{"formula": "rhombohedral AlInO₃", "sg": "R3̄", "case": "on the lattice of GaAlO3", "xc": "SCAN", "computed band-gap energy [eV]": 4.37}
{"formula": "cubic Zn₂NiRh", "sg": "Fm3̄m", "xc": "hybrid DFT (HSE06)", "computed band-gap energy [eV]": 0.00}
{"formula": "MgScCuAg3", "sg": "R3m", "xc": "r2SCAN+D3(BJ)-ATM+SOC", "computed band-gap energy [eV]": 0.00}
{"formula": "rhombohedral B₂AsSb", "sg": "R3m", "xc": "hybrid DFT (HSE06)", "computed band-gap energy [eV]": 1.28}